First-principles data

r2SCAN predicts that Zr8C2O [C2/m] has a number of 4d electrons per zirconium atom in filled states of 2.9, a band center ε_4d − E_F of occupied Zr states of -1.62 eV, a number of 2p electrons per carbon atom in filled states of 3.3, a band center ε_2p − E_F of occupied C states of -2.94 eV, a number of 2p electrons per oxygen atom in filled states of 4.9 and a band center ε_2p − E_F of occupied O states of -6.87 eV. r2SCAN+U predicts that UMgKBr₆ [P3̄1c] has a number of 3p electrons per potassium atom in filled states of 6.0, a normalized first moment of the occupied K 3p projected density of states about the VBM of -14.08 eV, a number of 6d electrons per uranium atom in filled states of 1.7, a number of 5f electrons per uranium atom in filled states of 3.2, a normalized first moment of the occupied U 5f projected density of states about the VBM of -0.06 eV and a number of 4p electrons per bromine atom in filled states of 5.5. r2SCAN predicts that Sr2LaPtO6 [P21/c] has a number of 2p electrons per oxygen atom in filled states of 4.9 and a band center ε_2p − E_F of occupied O states of -2.49 eV. r2SCAN+U gives CrK₂Cl₃F [Immm] a number of 2p electrons per fluorine atom in filled states of 5.7 and a normalized first moment of the occupied F 2p projected density of states about the VBM of -6.27 eV. r2SCAN predicts that LaCdB5O10 [P21/c] has a number of 2p electrons per boron atom in filled states of 1.1, a normalized first moment of the occupied B 2p projected density of states about the VBM of -5.19 eV, a number of 2p electrons per oxygen atom in filled states of 4.9 and a normalized first moment of the occupied O 2p projected density of states about the VBM of -2.99 eV. r2SCAN gives ScCu5Zn7 [Imm2] a number of 3d electrons per scandium atom in filled states of 2.1, a band center ε_3d − E_F of occupied Sc states of -1.81 eV, a number of 3d electrons per copper atom in filled states of 9.8, a band center ε_3d − E_F of occupied Cu states of -3.36 eV, a number of 3d electrons per zinc atom in filled states of 10 and a band center ε_3d − E_F of occupied Zn states of -7.57 eV. r2SCAN predicts that SnPd₈P₂ [C2/m] has a number of 3p electrons per phosphorus atom in filled states of 3.4 and a band center ε_3p − E_F of occupied P states of -5.51 eV. r2SCAN+rVV10 gives Pd₃MgBa₂Sb₄ [P4̄m2] a number of 5p electrons per barium atom in filled states of 6.0, a band center ε_5p − E_F of occupied Ba states of -13.55 eV, a number of 4d electrons per palladium atom in filled states of 9.4, a band center ε_4d − E_F of occupied Pd states of -3.08 eV, a number of 5s electrons per antimony atom in filled states of 1.7 and a band center ε_5s − E_F of occupied Sb states of -9.44 eV.